Calculated properties

[harmonic transition-state theory on optB88-vdW//rev-vdW-DF2] *CH3CCH2N(CH3)CH3 → *N(CH3)2 + *CH3CCH2 on the Al-terminated (10-11) facet of Ni2Al3 (remark: the same calculation in rev-vdW-DF2 missed its lab check on barriers): decadic logarithm of the forward rate coefficient in s⁻¹ at 200 °C = 8.3, decadic logarithm of the forward rate coefficient in s⁻¹ at 300 °C = 9.5, decadic logarithm of the forward rate coefficient in s⁻¹ at 400 °C = 10.3, log10 of the backward rate constant in site⁻¹ s⁻¹ at 300 °C and unit coverages = 2.1
[HISS] N vacancy near the interface of SiO2 on the polar faces of Al0.25Ga0.75N, Al0.25Ga0.75N side of interface 2, the N-face (000-1) of Al0.25Ga0.75N facing SiO2, 5.9 Å in, 2 Al and 2 Ga neighbours (remark: one site in one model; not converged with the cell's size; an unsure charge correction; the same calculation in HSE06 missed its lab check): defect transition level (+3/+1) above E_V of Al0.25Ga0.75N = 1.50 eV